DFT results

PET-OMat-S (machine-learned potential) predicts that the Hf-Ni-Zn-Ga compound Hf2Ni4ZnGa (space group P-3m1, #164) has a cell volume per atom of 14.4 Å3/atom.
r²SCAN predicts that BaSrZrTiO6 (space group F-43m, #216) (+3% uniaxial strain along [001]) has a density of 5.594 g/cm³, a mean NN distance of 2.167 Å, a distance from strontium to the closest atom in its first coordination shell of 2.856 Å, a distance from strontium to the furthest atom in its first coordination sphere of 2.909 Å and an average Poisson strain of -0.645 %.
r2SCAN+D3(BJ) predicts that SnTeS4 (space group P-1, #2) (+0.5% biaxial strain in the (100) plane) has a cell volume per atom of 24.1 Å3/atom.
r²SCAN gives Ba3RhC3N3 (space group P6_3/m, #176) (at 8 GPa) a harmonic average of the effective mass of holes over crystal directions of 1.028 m_e.
TASK predicts that Pd3Au3In2 (space group Pmmm) (-1.5% uniaxial strain along [001], other dimensions held) has a spectral reflectance at 589 nm of 61.27 %, a n at 589 nm of 2.443, an optical extinction coefficient at a wavelength of 589 nm of 3.657, a n at 193 nm of 1.454 and an optical extinction coefficient at a wavelength of 193 nm of 1.724.
PBEsol predicts that MgBe3SeTe3 (space group R3m, #160) has a cell volume per atom of 23.2 Å3/atom.
PBEsol gives K2PbSnGeSe4 (space group Cm, #8) a ΔHf of -0.67 eV per atom.
PBEsol predicts that In5GaN5As (space group Cm, #8) (-2% biaxial strain in the (001) plane) has an electronic density of states near the Fermi level (within about 0.4 eV) of 0.078 states/eV per atom, a strain energy Es of 8.202 meV per atom and an average of the two in-plane principal stresses (tension taken as positive) of -3.973 GPa.
OFR2 predicts that MgVO3 (space group Cmcm) has a largest local magnetic moment (spin contribution) of 0.990 μB and a median photon energy hν for optical transitions of 6.874 eV.
PET-MAD-S 1.6+D3(BJ) (machine-learned potential) gives wurtzite zinc selenide (space group P6_3mc, #186) (-1.5% uniaxial strain along [1-100]) a strain energy Es of 1.225 meV per atom and a uniaxial stress σ (positive in tension) of -1.178 GPa.
MACE-MPA-0 (machine-learned potential) gives the samarium nickel ruthenium germanide SmNiRuGe2 (space group I-4m2, #119) a ΔHf of -0.65 eV per atom.
SevenNet-l3i5 (machine-learned potential) predicts that Er2NO (space group R-3m) (remark: not the ground state) has a cell volume per atom of 13.8 Å3/atom.
PBEsol gives Hg7Se5Te2 (space group R3m, #160) a cell volume per atom of 30.6 Å3/atom.
PBEsol+SOC predicts that Cr2FeGa (space group F-43m) (remark: doubtful) has a net magnetic moment μ of 0.24 Bohr magnetons per atom.
r²SCAN predicts that the tantalum vanadium gallium silicide Ta4V6GaSi (space group P-3m1, #164) has a cell volume per atom of 14.8 Å3/atom.
PET-OMAD-S (machine-learned potential) predicts that Al7N3P3As (space group Imm2, #44) has a bulk modulus of 114 GPa.
r²SCAN predicts that Al4SSe5 (space group C2/m, #12) has a harmonic average of the effective mass of holes over crystal directions of 0.806 m_e.
PBEsol gives Sc2IrNi2Pt (space group C2/c) a ΔHf of -0.75 eV per atom.
r²SCAN predicts that the Ta-Ag compound Ta5Ag3 (space group C2/m, #12) has a density of 14.35 g/cm³, a mean NN distance of 2.697 Å, a lattice constant a of 10.16 Å, a unit-cell parameter b of 4.705 Å, a unit-cell parameter c of 6.450 Å and an interaxial angle β in the conventional cell of 112.8 degrees.
optB88-vdW gives the Ca-Mg-In-Al compound CaMgIn2Al (space group I-4m2, #119) a cell volume per atom of 25.5 Å3/atom.
BLYP gives the niobium indium gallium carbide Nb4InGaC2 (space group P-6m2, #187) (-2.4% biaxial strain in the (0001) plane) a calculated band gap of 0.00 eV.
PET-OMat-S (machine-learned potential) gives the Nb-Mn-Pt compound Nb5MnPt4 (space group P4/mmm, #123) (remark: without LO-TO splitting) a highest Γ-point phonon frequency of 212 cm⁻¹.
HSE06 gives Tl5Br4I (space group C2/m, #12) (remark: doubtful: it includes the strain energy of another functional's geometry) a ΔHf of -0.94 eV per atom.
MACE-MPA-0 (machine-learned potential) predicts that the cesium gold zinc selenide CsAuZnSe2 (space group Cmme, #67) has a cell volume per atom of 31.4 Å3/atom.